Computed values

Within r2SCAN meta-GGA, Pd5Cu3 (P4/mmm) (in the unit cell of Au5Cu3) is found to have a bulk modulus B of 90 GPa.

MnSi2 (manganese disilicide) (P4/mmm) was studied in PET-OMat-S (machine-learned potential), where its bulk modulus B equals 168 GPa.

Within r2SCAN meta-GGA, ScNi2Cd (Fm-3m) is found to have a bulk modulus B of 127 GPa.

Ga3Al3As2Sb4 (P3m1) was studied in PET-OMat-S+D3(BJ) (machine-learned potential), where its bulk modulus B equals 55 GPa.

Within PET-OMat-S (machine-learned potential), Ag3PS4 (silver thiophosphate) (I-42m) is found to have a bulk modulus B of 53 GPa.

Ni3Si (Pm-3m) was studied in DFT (PBEsol), where its bulk modulus B equals 241 GPa.

Within SevenNet-l3i5 (machine-learned potential), Ga5N3O3 (Pmm2) is found to have a bulk modulus B of 109 GPa.

GaAl2As3 (P3m1) was studied in PET-OMat-S (machine-learned potential), where its bulk modulus B equals 64 GPa.

Within PET-OMat-S (machine-learned potential), Ru4Co2PdNi (Amm2) is found to have a bulk modulus B of 228 GPa.

InScSe2 (C2/m) was studied in PET-MAD-S 1.6 (machine-learned potential), where its bulk modulus B equals 38 GPa.

ZrFeC2 (P4/nmm) was studied in PET-OMat-S (machine-learned potential), where its bulk modulus B equals 238 GPa.

Rb2Sn3Te5 (C2/m) was studied in r2SCAN meta-GGA, where its bulk modulus B equals 17 GPa.

Within DFT-LDA, KLiZnTe2 (I-4m2) is found to have a bulk modulus B of 31 GPa.

Y4SnAsS2 (P2/m) was studied in DFT (PBEsol), where its bulk modulus B equals 80 GPa.

Within PET-OMat-S (machine-learned potential), CdZn3SeTe3 (Amm2) is found to have a bulk modulus B of 41 GPa.

Ag2TaNbO6 (R3) was studied in MACE-MPA-0 (machine-learned potential), where its bulk modulus B equals 123 GPa.

Pd4AgGa (Cmmm) was studied in DFT (PBEsol), where its bulk modulus B equals 177 GPa.

Li2Ge2Se3 (C2/m) was studied in PET-MAD-S 1.6 (machine-learned potential), where its bulk modulus B equals 25 GPa.

Within EAM (force field), FePd (iron palladium) (Pmma) is found to have a bulk modulus B of 168 GPa.

Within PET-MAD-S 1.6 (machine-learned potential), Al3P2As (C2/c) is found to have a bulk modulus B of 97 GPa.

Within PET-OMat-S+D3(BJ) (machine-learned potential), Mg4Cd4S7Se (P3m1) is found to have a bulk modulus B of 57 GPa.

Within PET-OMat-S (machine-learned potential), AuInS2 (P42/m) is found to have a bulk modulus B of 6 GPa.

Within DFT (PBEsol), Ru7Al3 (C2/m) is found to have a bulk modulus B of 256 GPa.

LiGaS2 (lithium thiogallate) (Amm2) was studied in PET-OMat-S (machine-learned potential), where its bulk modulus B equals 39 GPa.